Ba(C4H4O6)(OH)(H2O)5⁻ (aq), distorted dodecahedral, singlet, ligand bound by 2 carboxyl O, protonated at alcohol O ×2; ligand, in any protonation state: L-tartrate
functional: B3LYP-D4/C-PCM with no outer waters
O-H bond distance (most positive H): 0.970 Å
zero-point vibrational energy (ZPVE): 576.5 kJ/mol
CN of Ba: 8

CH3N(CH3)CH2CHCH2 on Al-terminated Ni2Al3(10-11)
functional: rev-vdW-DF2
ΔE_ZPE upon adsorption: 0.05 eV
Bader charge on the adsorbate (net): -1.51 e
ΔΦ (after minus before adsorption) at one adsorbate per 1.21 nm²: -0.57 eV
highest harmonic vibrational frequency of the adsorbate: 3035 1/cm